Formula; Symmetry; Case; Functional; Remark; Result
surface-bound Ir(CF3C(O)CC(CF3)O) on iridium (100); -; -; rev-vdW-DF2; -; "d_min(Ir_ads-Ir_surf) 2.48 Å; shortest adsorbate-to-substrate O–Ir bond distance 2.10 Å; shortest adsorbate-to-substrate C–Ir bond distance 2.08 Å; length of the longest O-C bond within the adsorbed species 1.39 Å; d_max(C-C) within the adsorbate 1.55 Å; Ir–O bond length in the adsorbate 2.04 Å"
zirconium segregated at the Cu(111)∥C-terminated 3C-SiC(-1-1-1) coincidence interface; -; one solute atom per 0.72 nm², matched at 13:9 surface cells, rotated by 13.9°, SiC strained by -1.4% and -1.4%; r²SCAN; "this method missed its lab check; an idealized interface, with no sites tried inside the SiC"; "change in ideal work of separation per segregant atom, Rice-Wang thermodynamic model, segregant on the Cu fracture surface (negative if embrittling) 1.68 eV; change in ideal work of separation per area, solute remaining on the Cu surface 0.37 J/m²"
nitrided SiO2 on the polar faces of 4H-SiC; -; "C atom (bonded to 4 Si at 1.81 to 1.98 Å; 2.8 Å from the defect's centre; 1.3 Å into the 4H-SiC from the interface at the Si face (0001) of 4H-SiC) at interstitial H (charge +1; 1.5 Å into the amorphous SiO2 from the interface at the Si face (0001) of 4H-SiC) in a stack"; r2SCAN ΔSCF on HSE06 geometries; "atoms' shifts narrowly missed their lab check; one small model of the interface; includes a wider rearrangement of the stack; atoms move off their sites"; shift in the carbon 1s core-electron binding energy from its mean inside the pristine 4H-SiC 1.06 eV
AlN(10-10) slab with each top Al terminated by a single OH and each top N by a single H; -; "W atom (in F5W; bonded to 5 F, and to O of the surface) of the adsorbed product of the step O-H* + WF6 → O-WF5* + HF, coverage 1.08 per nm²"; r2SCAN on r2SCAN+rVV10 geometries; "the surface is metastable, as it has a lower form; the product may have lower forms; less sure, as electrons probably drifted into a level that the hole pulls down"; "final-state Bader charge of W, including the core-hole charge 3.21 e; adsorbate Bader electron gain in the core-hole state (overstates charge transfer) 0.47"
hafnium orthosilicate; I41/amd; Cu substituting for Hf (CuHf), net spin 2 μB at charge -1 and 1 μB at charge -2; HSE06; -; "charge-state transition level (-/2-) referenced to the VBM 1.55 eV; charge-state transition level (-/2-) under the CBM 5.69 eV"
4H-carborundum; -; Au substituting for Si (AuSi), 4H polytype, charge -2, spin 1/2, on the hexagonal site of Si, about Cs symmetry, nucleus: Si with 4 C at 1.82 to 1.90 Å, 3.1 Å from the atom with the most spin, mean of 4 alike; r2SCAN on HSE06 geometries; -; spin density integrated over the atom's Voronoi cell 0.002 electrons
α-cristobalite SiO2 (101) slab, NH2 coverage 4.9 nm⁻²; -; etch step (*O)3SiF + HF(g) + NH3(g) → (*O)2SiF2 + *OH + NH3(g) (HF breaking the Si-O back bond, with NH3 as the proton's relay), 1.63 nm² cell; r2SCAN+rVV10; "this method missed its lab check on barriers; a better way to the gas may need less; the surface is metastable, as it has a lower form"; overall E_a (max. rise from any state to a later one, incl. desorption) 1.25 eV
polar orthorhombic hafnium dioxide; Pca21; defect pair of Sc substituting for Hf and Mg substituting for Hf (ScHf–MgHf), in its lowest form at each charge; HSE06; "the pair may not be bound; its two charges lie on unlike sites or axes; not checked against measurements"; "CTL (-1/-3) referenced to the valence band edge, cell volume changed hydrostatically by -1.5% 1.727 eV; CTL (-1/-3) referenced to the valence band edge, cell volume changed hydrostatically by +1.5% 1.684 eV; (-1/-3) charge transition level above the VBM at -2% biaxial strain in the (001) plane 1.771 eV; (-1/-3) charge transition level above the VBM at +2% biaxial strain in the (001) plane 1.613 eV; defect level E(-1/-3) − E_v, uniaxially stressed along [100] to -1% strain 1.726 eV; defect level E(-1/-3) − E_v, uniaxially stressed along [100] to +1% strain 1.681 eV"
cleavage of one H atom from adsorbed CH3CHCHC to form CH3CCHC* and H* on the Sc/Si termination of ScSi(010) (axes chosen so that c < a < b); -; -; harmonic transition-state theory on RPBE//rev-vdW-DF2; -; "log10 of the forward rate constant in s⁻¹ at 200 °C 3.7; log10 of the forward rate constant in s⁻¹ at 300 °C 5.2; log10 of the forward rate constant in s⁻¹ at 400 °C 6.3; log10 k_b (s⁻¹ per site, unit coverages) at 300 °C 3.6"
interstitial B in the subsurface of Al/Ru-terminated RuAl(110); -; 1.3 B atoms/nm², most stable site 2.15 to 4.3 Å deep; BEEF-vdW on rescaled rev-vdW-DF2 geometries; the same calculation in rev-vdW-DF2 missed its lab check on pure metals; "incorporation energy of B with μ_B = E(BH3) − 3/2 E(H2) (gas-phase molecules, negative when exothermic) -0.11 eV; ΔE vs. B(ads) 0.92 eV"
zircon-type ZrSiO4; -; defect pair of N substituting for O and F substituting for O (NO–FO), charge +1, spin 1/2, about Cs symmetry, nucleus: F with 1 Si at 1.66 Å and 2 Zr at 2.34 to 2.61 Å, part of the defect, 2.61 Å from the atom with the most spin; r2SCAN on HSE06 geometries; in a test radical the isotropic part was over 25% off the all-electron value; "Fermi contact hyperfine constant for ¹⁹F -15.5 MHz; ¹⁹F axial hyperfine parameter (A∥ − a_iso)/2 2.05 MHz"
initially clean Ru(0001) after adsorption of 11.9 I atoms per nm²; -; removal of one surface atom as RuI4(g), 0.76 nm² cell; rev-vdW-DF2//r2SCAN+rVV10; "not checked against measurements; a rebuilt layer, which a real surface needn't reach; an upper bound"; lowest-energy removal cost among the sites examined, any ligands taken off the surface 0.72 eV
amorphous InGaZnO_x (In/Ga/Zn molar ratio 1/3/6); -; "Zn atom (bonded to 4 O and 1 H; to 4 O without the defect; 1.85 Å from the defect) at an O vacancy holding one H (charge +1; as H on metal; the missing O was bonded to 2 Ga and 2 Zn; nearest metals Zn at 1.8 Å, Ga at 1.9 Å, Ga at 2.4 Å, Zn at 2.4 Å and Ga at 3.5 Å)"; LAK on r2SCAN geometries; "such values missed their lab check; a learned potential made the glass"; ⁶⁷Zn quadrupole coupling C_Q (eQV_zz/h) -16.8 MHz
carbon-doped GaAlAs2 (P-4m2) containing 6.8×10²⁰ cm⁻³ of substitutional C_As (3.12% of that sublattice); -; ordered alloy, periodic array of neutral dopants, at the undoped r2SCAN lattice, no spin-orbit coupling; TASK on r2SCAN geometries; not checked against measurements; "E_VBM − E_F 0.183 eV; conduction band minimum relative to the Fermi level 2.139 eV"
Ba(C6H4O2)(H2O)6(aq) + H2O = Ba(C6H4O2)(OH)(H2O)6⁻ + H⁺; -; ligand, in any protonation state: catecholate; PBE0-D3(BJ)/SMD//B3LYP-D4 with 12 explicit outer waters; "the same calculation in ωB97M-V/SMD missed its lab check; the method's mean absolute error on like measurements is 2.2 log units"; pK_a at 25 °C 12.4
H diffusion along the coincidence interface of Rh(111) with two sheets of graphene; -; matched at 13:16 surface cells, rotated by 13.9°, graphene strained by -1.6% and -1.6%; RPBE+D4; "the same calculation in r2SCAN missed its lab check; an idealized interface; its electronic state is unsure; its dispersion energy is unsure"; "total activation energy for diffusion along [-101] 0.22 eV; total activation energy for diffusion along [1-21] 0.22 eV; change in diffusion activation energy from bulk to boundary (direction of lowest activation energy) -0.28 eV; lowest grain-boundary diffusion activation energy relative to bulk, including the segregation energy -0.81 eV"
SiH3SiH2 adsorbed on silicon-terminated TaSi2(10-12) after deposition of 11.8 at./nm² of silicon; -; 1.53 nm² cell; optB88-vdW//rev-vdW-DF2; "the same calculation in rev-vdW-DF2 missed its lab check on clean surfaces; the clean surface was searched harder than the layer"; change in E_ads with respect to the pristine surface (positive = less strongly bound) 0.01 eV
gaseous Te(NHMe)(NEtMe); -; name: (ethylmethylamido)(methylamido)tellurium; G0W0@ωB97X-D3(BJ)//ωB97X-D3(BJ); -; binding energy of occupied level 1, counted from the highest, with levels of like energy grouped 7.9 eV
single Pd atom adsorbed at an A-type, square-microfaceted step of Co(0001); -; -; RPBE; the same calculation in r2SCAN+rVV10 missed its lab check on barriers; "diffusion barrier for hops on the terrace above the step 0.114 eV; E_a for hopping along the step foot 0.364 eV; descent saddle-point energy for the hop mechanism, relative to the upper-edge adsorption site 0.559 eV; ES barrier for descent by hopping, E_saddle(step) − E_saddle(terrace) 0.370 eV; step-descent barrier by exchange, from the upper step edge 0.423 eV; additional step-edge barrier for exchange descent, taken as descent saddle energy minus terrace saddle energy 0.233 eV"
indium(III) arsenide; F-43m; in tension along [210], other stresses relaxed; r²SCAN; this method missed its lab check; "ideal tensile strength (first maximum of the true stress) 10.1 GPa; σ_ideal/E 0.155"
amorphous Ga2O3; -; "O atom (bonded to 3 Ga; 2.74 Å from the defect) at an O vacancy holding two H (charge 0; as two H on metals; the missing O was bonded to 3 Ga; nearest metals Ga at 1.9 Å, Ga at 2.2 Å, Ga at 2.6 Å, Ga at 2.7 Å and Ga at 2.9 Å)"; r²SCAN; "such values missed their lab check; a learned potential made the glass"; "¹⁷O QCC (C_Q) 3.47 MHz; EFG tensor asymmetry 0.06"
gaseous AsMe2(OSiMe3)⁺; -; doublet, cation of: dimethyl(trimethylsiloxy)arsine; ωB97X-D3(BJ); -; "central atom–ligand distance d(As–C) 1.912 Å; As–O distance 1.692 Å; angle between two As–C bonds 111 deg; smallest angle subtended at arsenic by its carbon and oxygen neighbours 105 deg; largest C–As–O bond angle 110 deg"
the aqueous cleavage of the Si-O bond of Si(OH)2F-OSi(OH)3 (a cluster model of SiO2) by water; -; 2 further explicit waters, in pure water, associative path; ωB97M-V/SMD//B3LYP-D4; "this method missed its lab check; in ωB97M-V/SMD it lies below a neighboring minimum, so is no barrier from that side"; "TS2 free energy referenced to the free reactants (H-transfer step, T = 25 °C) 50.9 kJ mol⁻¹; relative Gibbs energy of the third transition state (hydrogen transfer, 25 °C, separated reactants = 0) 54.9 kJ mol⁻¹"
Si-O bond cleavage in Si(C6H5)(OH)2-OSiH3 by OH⁻ in water (cluster model of a low-k film or silane monolayer); -; 3 further explicit waters, etchant at 1 mol/L, associative path; PBE0-D3(BJ)/SMD//B3LYP-D4; this method missed its lab check; "G(reactant complex) − G(separated reactants) at 25 °C -12.8 kJ mol⁻¹; Gibbs energy of activation Δ‡G for TS1 measured from the isolated reactants (formation of the Si-O bond, 25 °C) 37.0 kJ mol⁻¹; Gibbs free energy change for forming the intermediate adduct from the separated reactants at 25 °C 16.8 kJ mol⁻¹; relative free energy of TS2 at 25 °C (Si-O cleavage, separated reactants taken as zero) 35.5 kJ mol⁻¹; product-complex free energy at 25 °C, referenced to the free reactants -16.3 kJ mol⁻¹"